Computed values

Crystal, Space group, Theory, Enthalpy of formation [eV atom⁻¹]
orthorhombic In2 S1 Se1, #31, MACE-MPA-0 (machine-learned potential), -0.49